First-principles data

formula; space group; case; method; surface energy per unit area [J m-2]
perovskite CsCaH3; Pm-3m; (110) surface; r2SCAN+rVV10; 0.63
LiMgMnIn12Ga2As16; C2; (011) surface; r2SCAN+rVV10; 0.71
Nb6Ni16Ge3As4; R-3m; (11-20) surface, no spin; r2SCAN; 1.92
GaAl4Cr2V5O18; P-1; (1-10) surface; r2SCAN; 1.51
orthorhombic BeSiN2(120) surface; -; -; r2SCAN; 2.50
α-ZnSO4(111) surface; -; -; r2SCAN; 0.60
ZrSi; Pnma; (410) surface; r2SCAN; 1.56
triclinic SnBeMg15Si15As24P8(12-2) surface; P1, no. 1; -; r2SCAN; 0.76
rhombohedral Cr3In2O12(01-12) surface; R-3, no. 148; spin-restricted; r2SCAN; 0.38
orthorhombic Sc2BaSe4(111) surface; Pnma, no. 62; -; r2SCAN; 0.65
LiPb3SiSe4Cl3; P63; (10-10) surface, another cut; r2SCAN; 0.22
tetragonal Al19Cu6Se32(100) surface; P-4, no. 81; -; r2SCAN; 0.61